DFT results

- ordered MgS0.6Te0.4 (space group #119): MVS hole eff. mass (directional harmonic avg.) 0.756 m₀
- GaBNAs (space group P-6m2): rev-vdW-DF2 (remark: doubtful: the gap is so narrow that the bands may be inverted) hole eff. mass (directional harmonic avg.) 0.199 m₀
- CsBeBr2Cl (space group #36): DFT-r2SCAN (remark: doubtful) hole eff. mass (directional harmonic avg.) 1.830 m₀
- Cu2HgSnS2Se2 (space group #42): DFT-HSE06 hole eff. mass (directional harmonic avg.) 1.339 m₀
- Mg4SnZnO6 (space group C2/m): DFT-r2SCAN hole eff. mass (directional harmonic avg.) 2.083 m₀
- NaBO2 (space group #15): rVV10 (remark: doubtful) hole eff. mass (directional harmonic avg.) 4.332 m₀
- ordered K2Si0.5Ge0.5P2 (space group #23): DFT-PBEsol hole eff. mass (directional harmonic avg.) 0.964 m₀, G_VRH 12.67 GPa, modulus of elasticity (Hill average) 32.67 GPa, νH 0.289, longitudinal wave speed cL in a polycrystal 4.282 km s⁻¹
- ordered Ga0.8Al0.2P0.8As0.2 (space group #44): WC hole eff. mass (directional harmonic avg.) 0.222 m₀